DFT results

PdPt2AgB (P4/mmm); r2SCAN meta-GGA; DOS at E_F 0.11 per eV per atom
Y3Ir8B6 (Fmmm), 193Ir nuclear gamma resonance (NGR) spectrum; r2SCAN meta-GGA; average isomer shift relative to Ir metal 0.09 mm/s
AgBi3O2(PO4)2 (P1); r2SCAN meta-GGA; incompressibility 60 GPa
Ti2InN (R-3m); r2SCAN meta-GGA; average interband contribution to Im(ε) in the 800–2500 nm range 32
Sr2Zn4Ga (P21/m); r2SCAN meta-GGA; DOS at E_F 0.43 per eV per atom
GdCo9Si4 (I4/mcm); r2SCAN meta-GGA; d ln μ/d ln V of the magnetic moment μ 0.53; bulk modulus 198 GPa
Li(NH3)B3H8 (Cc); r2SCAN+rVV10; mean Li Bader volume 3.3 Å³; mean B Bader volume 4.8 Å³; mean N Bader volume 18.6 Å³; mean H Bader volume 8.8 Å³
Cu2F3 (P-1); r2SCAN+U; heat of formation -1.58 eV atom⁻¹
K2Au(HF2)F4 (P-1); r2SCAN shifted to the HSE06 gap; long-wavelength refractive index 1.47; high-frequency dielectric constant ε_∞ 2.17; n at 589 nm 1.49; birefringence in the long-wavelength limit 0.120; birefringence at 589 nm 0.132; reciprocal dispersive power 51
TlBiP2S7 (P21/c); HSE06 hybrid DFT; calculated smallest direct gap 3.09 eV; calculated band-gap energy (incl. SOC) 2.31 eV; calculated minimum direct band gap with spin-orbit coupling 2.31 eV
Ca2Ag3Ga (Cm); r2SCAN meta-GGA; interband imaginary permittivity ε″ at 3 eV 5.3; interband imaginary permittivity ε″ at 5 eV 4.2
La8AuAl2 (C2/m); r2SCAN meta-GGA; volume-normalized absorption cross section of a small nanosphere in water (400–700 nm) 15 μm²/μm³; volume-normalized absorption cross section of a small nanosphere in water (700–1350 nm) 3.9 μm²/μm³
Sr2Pt4InGa3 (P-4m2); r2SCAN meta-GGA; interband imaginary permittivity ε″ at 3 eV 7.2; interband imaginary permittivity ε″ at 5 eV 4.9
Sr8P5F (I-4); HSE06 hybrid DFT; calculated bandgap 1.70 eV
Ti2NiGa3 (Pmm2); r2SCAN meta-GGA; incompressibility 137 GPa
Pd5Se (C2/m); r2SCAN meta-GGA; heat of formation -0.10 eV atom⁻¹
La3NiC4 (C2/m); r2SCAN meta-GGA; C11 223 GPa; C12 48.6 GPa; C13 69.0 GPa; C22 141 GPa; C23 65.0 GPa; C33 114 GPa
LaMg4Zn (P-62m); r2SCAN meta-GGA; C11 64.3 GPa; C12 32.2 GPa; C13 30.3 GPa; C33 82.2 GPa; C44 42.2 GPa
PdSi2 (Cmce); r2SCAN meta-GGA; EFG V_zz (Pd) -1.40 ×10²¹ V/m²; EFG asymmetry parameter η at the Pd site 0.54; Pd NQCC (absolute value) 22.4 MHz; highest ν_NQR(Pd) 6.39 MHz
La2HgGe2 (P4/mbm); r2SCAN meta-GGA; intensity reflection coefficient at 450 nm 48 %; intensity reflection coefficient at 550 nm 52 %; intensity reflection coefficient at 633 nm 56 %; intensity reflection coefficient at 650 nm 57 %
Sr2Pt7O18 (P-1); r2SCAN meta-GGA; C44 84.3 GPa; C55 68.9 GPa; C66 77.4 GPa; C14 11.0 GPa; C15 -26.9 GPa; C16 -5.7 GPa
Hf3Ir2Zn3 (P-62m); r2SCAN meta-GGA; C11 184 GPa; C12 111 GPa; C13 125 GPa; C33 162 GPa; C44 81.3 GPa
Ba2SiS8O28 (P21/c); r2SCAN meta-GGA; C46 -0.1 GPa
C6H13Cl2CoN5O4 (P-1); r2SCAN+rVV10; nearest-neighbour Co–O distance 2.06 angstrom; nearest-neighbour H–Cl distance 2.18 angstrom